crystal & system & method & remark & ⁶⁷Zn NQCC (C_Q) [MHz] \\
\hline
InGaZnO₄ (amorphous, low density, 5.53 g/cm³) & Zn atom (bonded to 4 O at 1.93 to 2.06 Å), defect-free, quenched sample 1 & HSE06 on r2SCAN geometries & such values missed their lab check; a learned potential made the glass & -22.8 \\